DFT results

crystal & symmetry & functional & remark & formation energy [eV/atom] \\
\hline
Sc6AsPS4 & C2/m & PBEsol & - & -1.9 \\
La3Zn & P4/mmm & LDA & doubtful: it includes the strain energy of another functional's geometry & -0.1 \\
ordered BeSe0.4Te0.6 & I-4m2 & r²SCAN & - & -0.6 \\
Al2In2PAs3 & Cm & LDA & doubtful: it includes the strain energy of another functional's geometry & -0.3 \\
Cs3O4F & I4/mmm & PBEsol & - & -1.3 \\
ZrTaS3Te & P3m1 & HSE06+D3(BJ) & - & -1.2 \\
WHfSe2Te2 & P3m1 & MS-PBEl & doubtful: it includes the strain energy of another functional's geometry & -0.5 \\
MgAuPdZn & F-43m & HSE06 & doubtful: it includes the strain energy of another functional's geometry & -0.6 \\
Al3NiMo2 & R-3m & PET-OMat-S (machine-learned potential) & - & -0.3 \\
SrAu2Ge2 & I4/mmm & HSE06 & doubtful: it includes the strain energy of another functional's geometry & -0.4 \\
CoCrGe & P63/mmc & r²SCAN & - & 0.0 \\
NiAuBaAs2 & I-4m2 & r2SCAN+rVV10 & - & -0.6 \\